Calculated properties

[r2SCAN] V4Ge2CN [P-3m1, #164]: second-order elastic constant C11 = 277 GPa, second-order elastic constant C12 = 120 GPa, second-order elastic constant C13 = 93.9 GPa, second-order elastic constant C33 = 220 GPa, second-order elastic constant C44 = 131 GPa, second-order elastic constant C14 = -0.9 GPa
[r2SCAN] CoMn2N2 [I4/mmm, #139]: second-order elastic constant C11 = 294 GPa, second-order elastic constant C12 = 54.6 GPa, second-order elastic constant C13 = 62.1 GPa, second-order elastic constant C33 = 363 GPa, second-order elastic constant C44 = 74.1 GPa, second-order elastic constant C66 = 122 GPa
[r2SCAN] MgCrSn4 [I4/mcm, #140]: second-order elastic constant C11 = 94.2 GPa, second-order elastic constant C12 = 29.9 GPa, second-order elastic constant C13 = 30.3 GPa, second-order elastic constant C33 = 97.9 GPa, second-order elastic constant C44 = 21.1 GPa, second-order elastic constant C66 = 26.7 GPa
[r2SCAN] silver copper selenide (AgCuSe) [C2/m, #12]: second-order elastic constant C11 = 47.9 GPa, second-order elastic constant C12 = 29.5 GPa, second-order elastic constant C13 = 10.6 GPa, second-order elastic constant C22 = 88.8 GPa, second-order elastic constant C23 = 45.8 GPa, second-order elastic constant C33 = 44.9 GPa
[r2SCAN] BiTi2TaO8 [C2/m]: second-order elastic constant C11 = 123 GPa, second-order elastic constant C12 = 57.4 GPa, second-order elastic constant C13 = -2.3 GPa, second-order elastic constant C22 = 336 GPa, second-order elastic constant C23 = 158 GPa, second-order elastic constant C33 = 284 GPa
[r2SCAN] ZrCrAl6 [P4/mmm, #123]: second-order elastic constant C11 = 194 GPa, second-order elastic constant C12 = 74.4 GPa, second-order elastic constant C13 = 47.9 GPa, second-order elastic constant C33 = 219 GPa, second-order elastic constant C44 = 97.1 GPa, second-order elastic constant C66 = 121 GPa
[r2SCAN] MgHf2Mo [P4/mmm, #123]: second-order elastic constant C11 = 198 GPa, second-order elastic constant C12 = 75.5 GPa, second-order elastic constant C13 = 65.3 GPa, second-order elastic constant C33 = 93.0 GPa, second-order elastic constant C44 = 42.7 GPa, second-order elastic constant C66 = 54.7 GPa
[r2SCAN+U] AgMnP2O7 [P21/c, #14]: second-order elastic constant C46 = -8.1 GPa
[r2SCAN] Hf3CuAl3Si2 [P-62m]: second-order elastic constant C11 = 236 GPa, second-order elastic constant C12 = 102 GPa, second-order elastic constant C13 = 95.4 GPa, second-order elastic constant C33 = 230 GPa, second-order elastic constant C44 = 114 GPa
[r2SCAN] TiS2 [I4/m] (remark: elastically unstable): second-order elastic constant C16 = -10.4 GPa
[r2SCAN] MgNi5P2 [Immm, #71]: second-order elastic constant C11 = 211 GPa, second-order elastic constant C12 = 115 GPa, second-order elastic constant C13 = 128 GPa, second-order elastic constant C22 = 353 GPa, second-order elastic constant C23 = 126 GPa, second-order elastic constant C33 = 212 GPa
[r2SCAN] V5In [Cmmm, #65]: second-order elastic constant C11 = 273 GPa, second-order elastic constant C12 = 48.8 GPa, second-order elastic constant C13 = 98.3 GPa, second-order elastic constant C22 = 219 GPa, second-order elastic constant C23 = 95.0 GPa, second-order elastic constant C33 = 228 GPa
[r2SCAN] NaY(PO4)F [C2/m]: second-order elastic constant C44 = 47.2 GPa, second-order elastic constant C55 = 74.1 GPa, second-order elastic constant C66 = 28.4 GPa, second-order elastic constant C15 = 5.2 GPa, second-order elastic constant C25 = -14.1 GPa, second-order elastic constant C35 = 4.0 GPa
[r2SCAN] Ca2AlGe [Amm2, #38]: second-order elastic constant C11 = 110 GPa, second-order elastic constant C12 = 20.7 GPa, second-order elastic constant C13 = 23.7 GPa, second-order elastic constant C22 = 80.8 GPa, second-order elastic constant C23 = 21.2 GPa, second-order elastic constant C33 = 90.2 GPa
[r2SCAN] La3Ag2Si4 [C2/m]: second-order elastic constant C44 = 58.5 GPa, second-order elastic constant C55 = 48.7 GPa, second-order elastic constant C66 = 56.3 GPa, second-order elastic constant C15 = -15.1 GPa, second-order elastic constant C25 = -1.3 GPa, second-order elastic constant C35 = -15.5 GPa
[r2SCAN+rVV10] Si2Te3S [Cm, #8] (remark: elastically unstable): second-order elastic constant C44 = -0.7 GPa, second-order elastic constant C55 = 1.5 GPa, second-order elastic constant C66 = 6.4 GPa, second-order elastic constant C15 = -2.1 GPa, second-order elastic constant C25 = 2.0 GPa, second-order elastic constant C35 = 1.1 GPa
[r2SCAN] YMgInS4 [Imma, #74]: second-order elastic constant C44 = 35.1 GPa, second-order elastic constant C55 = 35.9 GPa, second-order elastic constant C66 = 17.8 GPa
[r2SCAN+U] YCoF6 [C2, #5]: second-order elastic constant C46 = -17.0 GPa
[r2SCAN+rVV10] PtS2Cl2 [C2/m, #12]: second-order elastic constant C44 = 64.1 GPa, second-order elastic constant C55 = 18.4 GPa, second-order elastic constant C66 = 9.5 GPa, second-order elastic constant C15 = 6.4 GPa, second-order elastic constant C25 = -10.4 GPa, second-order elastic constant C35 = -8.7 GPa
[r2SCAN] Y6CoS5 [C2/m, #12]: second-order elastic constant C46 = 14.3 GPa
[r2SCAN+rVV10] C22H24N2O6S [P1, #1]: second-order elastic constant C11 = 16.8 GPa, second-order elastic constant C12 = 7.3 GPa, second-order elastic constant C13 = 9.2 GPa, second-order elastic constant C22 = 24.5 GPa, second-order elastic constant C23 = 10.6 GPa, second-order elastic constant C33 = 15.1 GPa
[r2SCAN] YPd4Pt [C2/m, #12]: second-order elastic constant C46 = -22.1 GPa
[r2SCAN+rVV10] SbNS [P21/c, #14]: second-order elastic constant C11 = 10.7 GPa, second-order elastic constant C12 = 6.5 GPa, second-order elastic constant C13 = 9.5 GPa, second-order elastic constant C22 = 16.4 GPa, second-order elastic constant C23 = 8.4 GPa, second-order elastic constant C33 = 13.2 GPa
[r2SCAN] Zr5Si3P [P63/mcm, #193]: second-order elastic constant C11 = 290 GPa, second-order elastic constant C12 = 73.4 GPa, second-order elastic constant C13 = 81.6 GPa, second-order elastic constant C33 = 202 GPa, second-order elastic constant C44 = 92.5 GPa